Calculated properties

| Crystal | Symmetry | System | Method | Smallest-magnitude principal value of the ¹³C hyperfine tensor [MHz] | Intermediate-magnitude principal value of the ¹³C hyperfine tensor [MHz] | ¹³C hyperfine tensor eigenvalue with the largest absolute value [MHz] | Core-polarization correction to the ¹³C Fermi-contact hyperfine coupling [MHz] |
|---|---|---|---|---|---|---|---|
| 4H-SiC | P63mc | Cl on C's site next to N on C's site, 4H polytype, charge +1, spin 1/2, on the hexagonal site of C and the hexagonal site of C, about C1 symmetry, nucleus: C with 4 Si at 1.87 to 1.89 Å, 4.36 Å from the atom with the most spin | HSE06 | 19.6 | 19.7 | 23.4 | -0.75 |